Simulation summary

formula; system; theory; remark; F 1s BE (vs. E_vac of the adsorbate-free surface, one-point calibration to experiment) [eV]
clean m-HfO2(-111); F atom (bonded to 2 Hf of the surface) of reacted F2 (split into 2 × F (on Hf)), θ = 0.76 nm⁻²; PBEsol ΔSCF on r2SCAN+rVV10 geometries; "its lab check passed, but had no case like this; other products may be lower"; 689.88